According to PBEsol on HSE06 geometries, a zinc–zinc defect pair (Zn_Si–Zn_Si) in diamond cubic elemental silicon (space group Fd-3m) (charge -1, spin 1/2, about C2h symmetry, nucleus: Si with 4 Si at 2.33 to 2.36 Å, 2.33 Å from the atom with the most spin, mean of 4 alike) (remark: probably depends on the cell's size; the isotropic part lacks core polarization) has an isotropic ²⁹Si hyperfine parameter A_iso of 1.68 MHz and an axial spin-dipolar term b of the ²⁹Si A-tensor (A∥ = a_iso + 2b) of -0.82 MHz.

At the HSE06 level, a boron–phosphorus defect pair (B_Si–P_Si) in beta-trisilicon tetranitride (charge -1, spin 1/2, about C1 symmetry, nucleus: Si with 4 N at 1.72 to 1.74 Å, 3.15 Å from the atom with the most spin) (remark: this charge is never the stable one; the isotropic part lacks core polarization) shows an isotropic ²⁹Si hyperfine parameter A_iso of -88.8 MHz and an axial spin-dipolar term b of the ²⁹Si A-tensor (A∥ = a_iso + 2b) of -4.88 MHz.

According to HSE06, a silicon–hydrogen defect pair (Si_C–H_i) in 4H-carborundum (4H polytype, charge 0, spin 1/2, on the hexagonal site of C, about Cs symmetry, nucleus: Si with 1 H at 1.66 Å and 4 Si at 2.15 to 2.19 Å, part of the defect, 1.66 Å from the atom with the most spin) (remark: this charge is never the stable one; the isotropic part lacks core polarization) has an isotropic ²⁹Si hyperfine parameter A_iso of -31.7 MHz and an axial spin-dipolar term b of the ²⁹Si A-tensor (A∥ = a_iso + 2b) of -11.0 MHz.

At the r²SCAN on HSE06 geometries level, antimony on the silicon site (Sb_Si) in quartz (silicon(IV) oxide) (space group P3221) (charge 0, spin 1/2, about C1 symmetry, nucleus: Si with 4 O at 1.61 to 1.62 Å, 3.34 Å from the atom with the most spin) (remark: the isotropic part lacks core polarization) shows an isotropic ²⁹Si hyperfine parameter A_iso of -14.3 MHz and an axial spin-dipolar term b of the ²⁹Si A-tensor (A∥ = a_iso + 2b) of -0.96 MHz.